Calculated properties

Compound	System	Functional	Remark	Segregation energy at the preferred site with respect to the substitutional position in bulk Mo (negative = exothermic) [eV]
F segregated to the Σ3(110) twist grain boundary of bcc Mo	Γ = 1/0.84 atoms/nm²	RPBE	the same calculation in r2SCAN missed its lab check	-0.53